Computed values

Within SOGGA, Ta3B4 in Immm, No. 71 is found to have a calculated electronic band gap of 0.00 eV.
Sc2Si in Cmcm, No. 63 was studied in HSE03+SOC, where its calculated electronic band gap equals 0.00 eV.